Cd4SSe2Te (Amm2) by hybrid DFT (HSE06) → mean atomic volume 29.6 A^3/atom
K3NbSe2Te2 (Fmm2) by HISS → electron band mass 0.99 mₑ
La2PtSe (P63/mmc) by DFT (r2SCAN) → formation enthalpy -1.69 eV per atom
Sc2Rh6B(111) surface (Fm-3m), 9.1 Å thin film by DFT (r2SCAN) → average nearest-neighbor distance ⟨d_NN⟩ 2.205 Å, height difference between the highest and lowest nuclei in the film 6.850 Å, minimum distance between any two atoms 2.030 Å
MgHfFe4 (F-43m), neutral Hf vacancy, 24-atom cell, from the pure elements by DFT (r2SCAN) (remark: doubtful) → energy of formation 3.23 eV
HfZr2Ga2 (P4/mbm), (100) surface, 3.6 Å film by hybrid DFT (HSE06) → calculated energy gap 0.00 eV
GaAl2P2Sb (Cm) by DFT (r2SCAN) (remark: doubtful) → hole effective mass m_h* harmonically averaged over directions 0.392 mₑ
TiPd4 (I4/m), (110) surface, 4.4 Å film by PET-MAD-S 1.6 (machine-learned potential) → surface formation energy 1.93 J/m^2
CoPtNi2 (I4/mmm) by DFT (PBEsol) → net spin moment 0.87 μ_B/atom
ScMnAlS4 (Imma), neutral scandium vacancy defect (VSc), relative to the pure elements, supercell of 28 atoms by SCAN+rVV10 (remark: doubtful: it includes the strain energy of another functional's geometry) → energy of formation 7.31 eV
IrPdZnSn (I-4m2), neutral Zn-on-Ir antisite, 32-atom cell by DFT (r2SCAN) → electronic density of states near the Fermi level (within about 0.4 eV) 0.396 states/eV per atom
La2Pt3Ga4Al (P-4m2), Ba substituting for La, 1 in 8 by DFT (r2SCAN) → electronic density of states near the Fermi level (within about 0.4 eV) 0.532 states/eV per atom
Ti3Nb2 (I4/mmm) by DFT (PBEsol) → electronic density of states near the Fermi level (within about 0.4 eV) 1.546 states/eV per atom
V2FePt6 (P-62m) by DFT (r2SCAN) (remark: not the ground state) → mean atomic volume 14.4 A^3/atom
Pb3SnS2Se2 (P-1), Tl substituting for Pb (next to 4 S and 2 Se), 1 in 12 by DFT (r2SCAN) → lattice constant a 4.271 Å, cell parameter along the b axis 7.458 Å, lattice parameter c 7.351 Å, avg. dopant–NN distance (6 neighbors) 3.146 Å, relative change in mean atomic volume 0.300 %
Ba4GeP (P4/mmm), substitutional chlorine impurity at the phosphorus site (ClP), 1/4 substitution by DFT (r2SCAN) → substitution energy E_sub -0.49 eV
NaAg2Cl3(100) surface (I4/mmm), 7.8 Å thin film by DFT (r2SCAN) → surface formation energy 0.37 J/m^2
Ag2CuPO4 (P1), neutral Cu vacancy, 32-atom cell by DFT (r2SCAN) → average outward displacement of the defect's nearest neighbors 0.110 Å, maximum displacement of a host atom from its unrelaxed position 0.305 Å
CoAg3Ti2Al2 (C222) by DFT (PBEsol) → average nearest-neighbor distance around Ti (CN = 12) 2.811 Å
Au2Cu2Sn3Bi(11-20) surface (P3m1), 8.6 Å thin film by DFT-LDA (remark: doubtful: it includes the strain energy of another functional's geometry) → surface formation energy 1.01 J/m^2
Au2Sn3(10-11) surface (R-3c), 11.7 Å thin film by AM05 → work function 4.31 eV
MnRh3Ga2(11-20) surface (P-3m1), 6.3 Å thin film by hybrid DFT (HSE06) → net spin moment 0.84 μ_B/atom
PdIn3 (Cmcm) by WC → calculated energy gap 0.00 eV
Ag2CdAlTe4 (C2) by hybrid DFT (HSE06) → electronic density of states near the Fermi level (within about 0.4 eV) 0.485 states/eV per atom
Ta2Mo(110) surface (I4/mmm), 11.3 Å thin film by DFT-LDA → work function 4.49 eV
TaRuCoZn (F-43m) by hybrid DFT (HSE06) (remark: doubtful: it includes the strain energy of another functional's geometry) → formation enthalpy -0.30 eV per atom
MoPt5Cu4 (P4/mmm) by PET-OMAD-S (machine-learned potential) → Hill-averaged shear modulus G_H 77.51 GPa, Hill Young's modulus E_H 207.2 GPa, elastic constant C11 340.8 GPa, elastic constant C12 131.5 GPa, elastic constant C13 180.7 GPa, elastic constant C33 243.2 GPa
La2Au4Ga3Si (C222), Cd substituting for Au (site 1 of 3), 1 in 12 by DFT (PBEsol) (remark: doubtful: it relaxed to a cell whose proportions differ from the given one's by over 8%) → electronic density of states near the Fermi level (within about 0.4 eV) 0.481 states/eV per atom
TaW2Mo5 (I4/mmm) by DFT (r2SCAN) → electronic density of states near the Fermi level (within about 0.4 eV) 0.456 states/eV per atom
Hf4Ru7Ge6 (Im-3m), Y substituting for Hf, 1 in 8 by LAK → electronic density of states near the Fermi level (within about 0.4 eV) 0.451 states/eV per atom
Ca6S5(010) surface (C2/m), 11.9 Å thin film by SOGGA → valence band maximum below the vacuum level 3.16 eV
Ga5N3P2 (R3m), neutral Ga vacancy (site 2 of 5), 30-atom cell by mBEEF → electronic density of states near the Fermi level (within about 0.4 eV) 0.266 states/eV per atom